Computed values

Q: What does r2SCAN+rVV10 give for cubic CrGa in Fd-3m, No. 227?
A: The magnetic moment is 0.00 μB per atom.